compound, space group, case, theory, remark, "migration barrier for Ca by vacancies along the easiest path, by HSE06 [eV]"
CaNiMnO4, "Pmc2_1, orthorhombic", "ion: Ca, by: vacancy, directions: 1", "a search for hops corrected in HSE06 (with a learned potential, which alone relaxed some or all structures)", here with no correction for the supercell's size, 0.64
SrCa3Mn8O16, "P2_1/m, monoclinic", -, "a search for hops corrected in HSE06 (with a learned potential, which alone relaxed some or all structures)", -, 1.74